| Crystal | Space group | System | Functional | Remark | Result | experimental value |
|---|---|---|---|---|---|---|
| magnesium palladium arsenide Mg3Pd3As4 | P-43m | - | MACE-MPA-0 (machine-learned potential) | without LO-TO splitting | top zone-centre optical mode 232 cm-1 | - |
| Ge5Si2C | P3m1 | - | MACE-MPA-0 (machine-learned potential) | - | cell volume per atom 19.8 Å³ per atom | - |
| KTe2O6 | Fd-3m | - | DFT (PBE) | - | theoretical density 4.474 g cm⁻³; mean NN distance 2.133 angstrom; lattice parameter along the a axis 10.50 angstrom; average K-site bond length (6 nearest neighbors) 3.196 angstrom | - |
| nickel monoboride | P6_3/mmc | - | DFT (PBEsol) | - | theoretical density 6.924 g cm⁻³; mean NN distance 1.919 angstrom; lattice parameter along the a axis 3.341 angstrom; c-axis length 3.449 angstrom; average Ni-site bond length (6 nearest neighbors) 2.113 angstrom | NiB (CrB type, Cmcm): density = 7.13 g/cm³ |
| SbAsNb2O8 | P1 | - | DFT (PBEsol) | - | theoretical density 5.456 g cm⁻³; mean NN distance 1.901 angstrom; lattice parameter along the a axis 5.166 angstrom; lattice parameter b 5.501 angstrom; c-axis length 5.528 angstrom; average Nb-site bond length (6 nearest neighbors) 2.008 angstrom | - |
| indium gallium aluminum selenide In2GaAlSe6 | R3 | uniaxial [0001] strain of +2.25%, laterally clamped | SevenNet-l3i5 (machine-learned potential) | - | strain energy 3.410 meV/atom; stress along the uniaxial loading direction (positive for tension) 1.968 GPa | - |
| cadmium zinc sulfide CdZnS2 | R3m | - | Stillinger-Weber (force field) | - | cell volume per atom 22.1 Å³ per atom | - |
| Ti2CN | Pmmn | +0.8% uniaxial deformation along [100] | DFT (PBEsol) | - | cell volume per atom 9.6 Å³ per atom | - |